Computed values

- a single Pt adatom on Rh(110): RPBE (remark: the same calculation in r2SCAN+rVV10 missed its lab check on barriers) minimum activation energy for surface diffusion by hopping 0.699 eV, activation energy for adatom hopping in the second easiest direction 1.275 eV, E_exch, barrier for swapping with a top-layer atom 0.869 eV